Computed values

| Formula | Case | Method | Diagonal element of the isotropic on-site force-constant matrix of F [eV/Å²] |
|---|---|---|---|
| zinc-blende CSi | fluorine in an interstitial position, charge state -1 | HSE06 hybrid DFT | 14.8 |